Simulation summary

Calculations on MgZnO₂ in space group Pmc2₁ doped to 1.3×10²¹ cm⁻³ with F on the O sublattice (3.12% of sites) (ordered alloy, periodic array of neutral dopants, site beside 2 Mg and 2 Zn, at the undoped r2SCAN lattice, a competing form, moved to the site beside 2 Mg and 2 Zn, site symmetry m) with r2SCAN (remark: not checked against measurements) yield an energy relative to the preferred form with site symmetry m of 0.04 eV, a mean nearest-neighbor distance of F of 2.145 Å, a shortest nearest-neighbor distance of F of 1.989 Å, a longest nearest-neighbor distance of F of 2.337 Å and a displacement of F from the lattice site of 0.10 Å.